monoclinic ordered Zr<sub>0.5</sub>Ti<sub>0.5</sub>Te<sub>2</sub> (C2/m), +1.2% uniaxial deformation along [100]
functional: r2SCAN+D3(BJ)
calculated bandgap energy: 0.0 eV

orthorhombic InCl (Cmcm)
functional: TM
remark: doubtful: it relaxed to a cell whose proportions differ from the given one's by over 8%
calculated bandgap energy: 0.6 eV